- vacancy-ordered double perovskite Cs2TeCl6, (111)-oriented surface, 12.1 Å film: DFT (PBEsol) ionization potential 6.07 eV
- BP (P6_3/mmc), sheet, 5 layers: HSE06 hybrid DFT ionization potential 5.46 eV
- Na2S, (111) film, about 11 Å thick: BLYP ionization potential 3.49 eV
- HgCdSTe (P3m1), (11-20)-oriented surface, 4.5 Å film: DFT (PBEsol) ionization potential 5.45 eV
- Cd2I3Cl, sheet: PBE+D3 ionization potential 6.35 eV
- GaAl2Sb3 (P3m1), (11-20) surface, 4.3 Å film: DFT (PBE) ionization potential 4.83 eV
- monoclinic InSe (C2/m), sheet, 1 layer: DFT-LDA ionization potential 5.49 eV
- rutile MnF2, (001)-oriented surface, 8.3 Å film: PBEsol+U (remark: not the ground state) ionization potential 5.28 eV
- MgO (Pm-3n), (001) surface, 6.6 Å film: DFT (PBE) ionization potential 4.23 eV [expt.: MgO (Fm-3m): ionisation energy = 6.7 eV (MIES)]
- Ga2SeS, sheet: r2SCAN meta-GGA (remark: doubtful) ionization potential 6.35 eV
- rhombohedral Al4C3, (11-20)-oriented surface, 8.3 Å film: r2SCAN+D4 ionization potential 4.91 eV
- 3R-MoSe2, sheet, 3 layers: HSE06@PBE (remark: doubtful) ionization potential 5.13 eV